Simulation summary

1. La5 Rh2 Sc1 Zn4 (I4mm, #107): SG4 formation energy from the elements -0.4 eV atom⁻¹
2. Ba1 Ca2 La1 Pt1 (P4/mmm, #123): PET-OMat-S (machine-learned potential) formation energy from the elements -0.5 eV atom⁻¹
3. Be4 Mg3 Se2 Te5 (R3m, #160): AM05 (remark: doubtful: it includes the strain energy of another functional's geometry) formation energy from the elements -0.5 eV atom⁻¹
4. C1 Hf2 Mo2 N2 (Imm2, #44): r²SCAN formation energy from the elements -0.8 eV atom⁻¹
5. Cs2 Mg1 Pb1 S4 (I4̄2m, #121): r²SCAN formation energy from the elements -1.1 eV atom⁻¹
6. Mo1 Rh3 Ru3 W1 (Amm2, #38): PET-OMAD-S (machine-learned potential) formation energy from the elements -0.2 eV atom⁻¹
7. C3 Lu2 N6 (R3̄c, #167): r²SCAN+SOC formation energy from the elements -0.9 eV atom⁻¹
8. Ba2SrRuO6 (I4/m): GGA-PBEsol (remark: not the ground state) formation energy from the elements -2.2 eV atom⁻¹
9. Co3 Rh1 (Pm3̄m, #221): RPA@PBEsol (remark: doubtful: it includes the strain energy of another functional's geometry) formation energy from the elements 0.0 eV atom⁻¹
10. As1 In5 N2 P1 Sb1 (Cm, #8): optB86b-vdW (remark: doubtful: it includes the strain energy of another functional's geometry) formation energy from the elements 0.1 eV atom⁻¹
11. C3 Si5 (I4̄2m, #121): SCAN+rVV10 formation energy from the elements 0.0 eV atom⁻¹
12. Al5 Ga1 Sn1 (P4/mmm, #123): PET-OMAD-S (machine-learned potential) formation energy from the elements 0.1 eV atom⁻¹